{"formula": "GeSi2C2Sn", "sg": "P3m1, No. 156", "xc": "PBEsol", "lattice constant a [Å]": 3.481, "lattice constant c [Å]": 8.841, "density [g/cm³]": 4.860, "mean distance to the nearest neighbour [Å]": 2.055, "shortest distance between two atoms [Å]": 1.872}